{"compound": "GaP", "system": "substitutional Ir impurity at the Ga site (IrGa), spin magnetic moments of 3 and 2 μB in charge states -1 and -2, respectively", "method": "r²SCAN", "remark": "the spin is unsure", "configuration coordinate displacement ΔQ for the -1/-2 transition [amu^½ Å]": 2.52, "max. atomic displacement, -1/-2 [Å]": 0.13}
{"compound": "Si", "system": "Te–C complex (Te_Si–C_i), spin magnetic moments of 1 and 0 μB in charge states +1 and 0, respectively", "method": "HISS", "configuration coordinate displacement ΔQ for the +1/0 transition [amu^½ Å]": 1.04, "max. atomic displacement, +1/0 [Å]": 0.11}
{"compound": "wurtzite ZnO", "space_group": "P63mc", "system": "N on O's site next to a vacancy of Zn, net spin 0 μB at charge +3 and 1 μB at charge +2, in a metastable form at charge +2", "method": "HSE06", "remark": "it has rearranged away from the named sites; the same atoms are lower as another defect; one charge is never the lowest (negative U)", "configuration coordinate displacement ΔQ for the +3/+2 transition [amu^½ Å]": 3.95, "max. atomic displacement, +3/+2 [Å]": 0.26}
{"compound": "zinc-blende GaSb", "space_group": "F-43m", "system": "O on Sb's site, net spin 0 μB at charge +1 and 1 μB at charge 0", "method": "HSE06", "remark": "one charge is never the lowest (negative U)", "configuration coordinate displacement ΔQ for the +1/0 transition [amu^½ Å]": 5.67, "max. atomic displacement, +1/0 [Å]": 0.61}
{"compound": "single oxygen vacancy near the interface between (100)-oriented orthorhombic HfO2 and the amorphous SiO2 beneath it", "system": "5.7 Å from interface 2 on the orthorhombic HfO2 side, site coordinated by 3 Hf", "method": "HSE06", "remark": "one site in one model; this method missed its lab check", "configuration coordinate displacement ΔQ for the 0/-2 transition [amu^½ Å]": 6.9}
{"compound": "sapphire (Al2O3)", "system": "substitutional C impurity at the O site (CO), total magnetic moment 1 μB for q = -1 and 0 μB for q = -2, metastable configuration at q = -2", "method": "DD-r2SCAN", "configuration coordinate displacement ΔQ for the -1/-2 transition [amu^½ Å]": 1.31, "max. atomic displacement, -1/-2 [Å]": 0.11}
{"compound": "low quartz (SiO2)", "system": "Ga–Zr complex (GaSi–ZrSi), total magnetic moment 2 μB for q = +1 and 1 μB for q = 0, metastable configuration at q = 0", "method": "DD-r2SCAN", "remark": "it has rearranged away from the named sites; the same atoms are lower as another defect", "configuration coordinate displacement ΔQ for the +1/0 transition [amu^½ Å]": 14.02, "max. atomic displacement, +1/0 [Å]": 1.25}
{"compound": "4H-SiC", "system": "S–N complex (S_C–N_i), C_h site, net magnetic moment 1 μB at q = 0 and 0 μB at q = -1, not the lowest-energy form but a metastable one at q = -1", "method": "HSE06", "remark": "one charge is never the lowest (negative U); one charge would lose its carrier to a band", "configuration coordinate displacement ΔQ for the 0/-1 transition [amu^½ Å]": 1.00, "max. atomic displacement, 0/-1 [Å]": 0.13}
{"compound": "nitrogen vacancy (V_N) in the vicinity of the SiO2/GaN(1-100) interface", "system": "4.4-Å depth into GaN relative to interface 1, bonded to 4 Ga atoms", "method": "HSE06", "remark": "one site in one model; this method missed its lab check", "configuration coordinate displacement ΔQ for the +3/+1 transition [amu^½ Å]": 7.9}
{"compound": "m-HfO2", "system": "Mg–H complex (Mg_Hf–H_i), spin magnetic moments of 0 and 1 μB in charge states +1 and 0, respectively", "method": "DD-r2SCAN", "remark": "one charge is never the lowest (negative U)", "configuration coordinate displacement ΔQ for the +1/0 transition [amu^½ Å]": 4.47, "max. atomic displacement, +1/0 [Å]": 0.70}
{"compound": "A-type La2O3", "system": "substitutional Bi impurity at the La site (BiLa), total magnetic moment 0 μB for q = 0 and 1 μB for q = -1, metastable configuration at q = 0", "method": "HISS", "remark": "one charge is never the lowest (negative U)", "configuration coordinate displacement ΔQ for the 0/-1 transition [amu^½ Å]": 5.09, "max. atomic displacement, 0/-1 [Å]": 0.31}
{"compound": "interstitial O atom in the vicinity of the a-ZrO2/a-Al2O3 interface", "system": "on the a-ZrO2 side, 5.3 Å from interface 1, bonds to Zr: 3 at charge +2, 3 at charge -2", "method": "HSE06", "remark": "one site in one model; the glass itself may hold the carrier; the defect moves or rebonds away from this site; not converged with the cell's size; its depth differs with its charge; this method missed its lab check; includes rebonding", "configuration coordinate displacement ΔQ for the +2/0 transition [amu^½ Å]": 16.8}
{"compound": "O vacancy near the interface of Hf0.5Zr0.5O2/SiO2 on Si(001)", "system": "within the amorphous Hf0.5Zr0.5O2 layer, at a distance of 1.7 Å from its first boundary with SiO2 (interface 2), site with 3 nearest-neighbor Hf", "method": "HSE06", "remark": "one site in one model; not converged with the cell's size; a lower structure may be missing; this method missed its lab check; includes rebonding", "configuration coordinate displacement ΔQ for the +2/0 transition [amu^½ Å]": 12.6}
{"compound": "rutile TiO2", "space_group": "P42/mnm, tetragonal", "system": "substitutional Os impurity at the Ti site (OsTi), spin magnetic moments of 0 and 1 μB in charge states +4 and +3, respectively", "method": "r²SCAN", "remark": "an unsure charge correction; depends on the cell's size", "configuration coordinate displacement ΔQ for the +4/+3 transition [amu^½ Å]": 1.16, "max. atomic displacement, +4/+3 [Å]": 0.08}
{"compound": "C-type Y2O3", "system": "substitutional Cu impurity at the Y site (CuY), yttrium site having 6 oxygen neighbours, mean distance 2.28 Å, excess of spin-up over spin-down worth 1 μB at charge +1 and 2 μB at charge 0, charge +1 relaxed to a metastable form", "method": "HSE06", "remark": "may be a broken-symmetry spin state", "configuration coordinate displacement ΔQ for the +1/0 transition [amu^½ Å]": 2.57, "max. atomic displacement, +1/0 [Å]": 0.22}
{"compound": "zinc-blende GaAs", "space_group": "F-43m", "system": "Zn on Ga's site next to a vacancy of As, net spin 1 μB at charge +1 and 0 μB at charge 0, in a metastable form at charge 0", "method": "DD-r2SCAN", "remark": "one charge is never the lowest (negative U)", "configuration coordinate displacement ΔQ for the +1/0 transition [amu^½ Å]": 9.32, "max. atomic displacement, +1/0 [Å]": 0.85}
{"compound": "beta-Ga2O3", "space_group": "C2/m", "system": "S on O's site next to interstitial H, on the O site with 3 Ga neighbours at a mean 1.91 Å, net spin 1 μB at charge +2 and 0 μB at charge +1", "method": "HISS", "remark": "one charge is never the lowest (negative U); the pair isn't bound at some charges", "configuration coordinate displacement ΔQ for the +2/+1 transition [amu^½ Å]": 2.99, "max. atomic displacement, +2/+1 [Å]": 0.24}
{"compound": "an N vacancy near the interface of Si3N4 on the polar faces of Al0.25Ga0.75N", "system": "5.0 Å into the amorphous Si3N4 from interface 1, the metal face, (0001), of Al0.25Ga0.75N against Si3N4, at a site bonded to 3 Si", "method": "HSE06", "remark": "one site in one model; a metastable level; includes a wider rearrangement of the stack; the carrier is trapped on other atoms nearby; its rebonding leaves an atom further out short of a bond; this method missed its lab check; includes rebonding", "configuration coordinate displacement ΔQ for the +3/+2 transition [amu^½ Å]": 18.3}
{"compound": "monoclinic ZrO2", "space_group": "P21/c", "system": "Pt on Zr's site, net spin 2 μB at charge +2 and 1 μB at charge +1", "method": "DD-r2SCAN", "remark": "the same atoms are lower as another defect", "configuration coordinate displacement ΔQ for the +2/+1 transition [amu^½ Å]": 1.71, "max. atomic displacement, +2/+1 [Å]": 0.13}
{"compound": "ZrHfO4", "space_group": "Pc, monoclinic", "system": "Ta–H complex (Ta_Hf–H_i), spin magnetic moments of 0 and 1 μB in charge states -2 and -3, respectively", "method": "DD-r2SCAN", "configuration coordinate displacement ΔQ for the -2/-3 transition [amu^½ Å]": 2.20, "max. atomic displacement, -2/-3 [Å]": 0.17}
{"compound": "C", "space_group": "Fd-3m, cubic", "system": "Ge–Mg complex (GeC–MgC), spin magnetic moments of 0 and 1 μB in charge states 0 and -1, respectively", "method": "DD-r2SCAN", "remark": "it has rearranged away from the named sites", "configuration coordinate displacement ΔQ for the 0/-1 transition [amu^½ Å]": 2.08, "max. atomic displacement, 0/-1 [Å]": 0.36}
{"compound": "AlN", "system": "substitutional Mo impurity at the Al site (MoAl), spin magnetic moments of 2 and 1 μB in charge states +1 and 0, respectively", "method": "r²SCAN", "remark": "the spin is unsure", "configuration coordinate displacement ΔQ for the +1/0 transition [amu^½ Å]": 1.90, "max. atomic displacement, +1/0 [Å]": 0.17}
{"compound": "tetragonal TiSrO3", "system": "substitutional Rh impurity at the Ti site (RhTi), spin magnetic moments of 2 and 1 μB in charge states +1 and 0, respectively", "method": "r²SCAN", "remark": "depends on the cell's size; may include a distortion of the host itself", "configuration coordinate displacement ΔQ for the +1/0 transition [amu^½ Å]": 1.56, "max. atomic displacement, +1/0 [Å]": 0.08}
{"compound": "zinc-blende InP", "space_group": "F-43m", "system": "interstitial In, net spin 1 μB at charge +2 and 0 μB at charge +1", "method": "DD-r2SCAN", "configuration coordinate displacement ΔQ for the +2/+1 transition [amu^½ Å]": 1.65, "max. atomic displacement, +2/+1 [Å]": 0.08}